amorphous InGaZnO4 surface with OH at an areal density of 6.9 nm⁻², surface Ga atom (bonded to 4 O, and to N of the adsorbate; 0.8 Å below the adsorbate-free surface's top heavy atom) beside intact adsorbed Hf(NEtMe)4, adsorbed at an areal density of 0.43/nm² by PBEsol ΔSCF on r²SCAN+rVV10 geometries (remark: its lab check passed, but had no case like this; one small patch, and a learned potential made the glass; the surface is metastable, as it has a lower form; at best metastable, as a reacted form is lower) → core-level Ga 2p3/2 binding-energy shift (relative to the substrate's own line) 0.07 eV